First-principles data

According to ωB97M-V/SMD//B3LYP-D4 with no outer waters, the [SbF(OH)2(H2O)] species in an aqueous medium (disphenoidal, singlet) has a WBI of the Sb-F bond of 0.50, a WBI of the Sb–O(hydroxide) bond of 0.70 and a Wiberg bond order between Sb and coordinated water of 0.16.